Simulation summary

Calculations on Al at the Si position (Al_{Si}) in orthorhombic Bi2SiO5 [Cmc2_1] (growth conditions most conducive to defect formation) with r2SCAN with HSE06 band edges (remark: further charges may be stable) yield a formation energy with Fermi level in mid gap of -0.17 eV.
With r2SCAN with HSE06 band edges, we obtain for Sb at the Sn position (Sb_{Sn}) in pyrite-type SnO2 [Pa-3] (growth conditions most conducive to defect formation) (remark: further charges may be stable) a formation energy with Fermi level in mid gap of -1.22 eV.
With r2SCAN with HSE06 band edges, we obtain for W at the Sb position (W_{Sb}) in cubic NaBa4Sb3O12 [Im-3m] (growth conditions most conducive to defect formation) (remark: further charges may be stable) a formation energy with Fermi level in mid gap of -0.75 eV.
With r2SCAN with HSE06 band edges, we obtain for N on O's site in Hf3O3N2 [Cmcm] (site 4c at 0 0.75 0.25, in the growth that favours it most) (remark: further charges may be stable) a formation energy with Fermi level in mid gap of 0.08 eV.